Computed values

dissociation of an isolated OsH2 molecule into OsH and H⁻ upon capture of a free electron / r²SCAN-D4//ωB97X-D3(BJ) (remark: not checked against measurements) / thermochemical onset at 0 K 2.34 eV